alpha-alumina (space group R$\bar{3}$c), O–O complex ($\mathrm{O_{i}}$–$\mathrm{O_{i}}$), charge +1, spin 1/2, about C1 symmetry, nucleus: O with 1 O at 1.33 Å and 2 Al at 1.82 to 2.16 Å, 1.33 Å from the atom with the most spin by HSE06 => isotropic ¹⁷O HFCC -24.9 MHz, uniaxial hyperfine constant b of the oxygen-17 nucleus (A∥ = a + 2b) -50.4 MHz, quadrupolar coupling constant χ of oxygen-17 -15.6 MHz, quadrupolar asymmetry parameter η$_Q$ 0.51, net spin within the atom's Voronoi cell 0.259 electrons, integrated s spin density inside the atomic PAW sphere 0.004 electrons
low quartz (silica), P–P complex ($\mathrm{P_{Si}}$–$\mathrm{P_{Si}}$), charge +1, spin 1/2, about C1 symmetry, nucleus: O with 1 P at 1.57 Å and 1 Si at 1.65 Å, 1.57 Å from the atom with the most spin by r2SCAN on HSE06 geometries (remark: this charge is never the stable one; in a test radical the isotropic part was over 25% off the all-electron value) => isotropic ¹⁷O HFCC -32.3 MHz, uniaxial hyperfine constant b of the oxygen-17 nucleus (A∥ = a + 2b) -7.15 MHz
zinc oxide (ZnO), vacancy–Al complex ($\mathrm{V_{Zn}}$–$\mathrm{Al_{Zn}}$), charge +1, spin 1, about Cs symmetry, nucleus: O with 3 Zn at 1.89 to 1.91 Å, 3.47 Å from the atom with the most spin by r2SCAN on HSE06 geometries (remark: in a test radical the isotropic part was over 25% off the all-electron value) => isotropic ¹⁷O HFCC -10.4 MHz, uniaxial hyperfine constant b of the oxygen-17 nucleus (A∥ = a + 2b) -10.1 MHz
monoclinic hafnium oxide, Co replacing Hf, charge 0, spin 5/2, about C1 symmetry, nucleus: O with 1 Co at 2.11 Å and 3 Hf at 2.14 to 2.26 Å, 2.11 Å from the atom with the most spin by HSE06 (remark: a lower, rearranged state exists) => isotropic ¹⁷O HFCC -8.68 MHz, uniaxial hyperfine constant b of the oxygen-17 nucleus (A∥ = a + 2b) -3.27 MHz, quadrupolar coupling constant χ of oxygen-17 -1.54 MHz, quadrupolar asymmetry parameter η$_Q$ 0.45, net spin within the atom's Voronoi cell 0.109 electrons, integrated s spin density inside the atomic PAW sphere 0.006 electrons
monoclinic IGZO (InGaZnO$_4$) (space group P2/m), vacancy–Ga complex ($\mathrm{V_{In}}$–$\mathrm{Ga_{Zn}}$), Ga and Zn ordered in rows, charge -1, spin 1/2, on the In site with 6 O at a mean 2.19 Å, about Cs symmetry, nucleus: O with 1 Zn at 2.02 Å and 2 In at 2.22 to 2.23 Å, with the most spin by r2SCAN on HSE06 geometries (remark: in a test radical the isotropic part was over 25% off the all-electron value) => isotropic ¹⁷O HFCC -94.3 MHz, uniaxial hyperfine constant b of the oxygen-17 nucleus (A∥ = a + 2b) -117 MHz
anatase titanium dioxide (space group I4$_1$/amd), Ge replacing Ti, charge +1, spin 1/2, about Cs symmetry, nucleus: O with 1 Ge at 1.88 Å and 2 Ti at 1.93 to 2.04 Å, 2.64 Å from the atom with the most spin, mean of 2 alike by PBEsol on HSE06 geometries => isotropic ¹⁷O HFCC -5.48 MHz, uniaxial hyperfine constant b of the oxygen-17 nucleus (A∥ = a + 2b) -12.2 MHz, quadrupolar coupling constant χ of oxygen-17 -3.17 MHz, net spin within the atom's Voronoi cell 0.077 electrons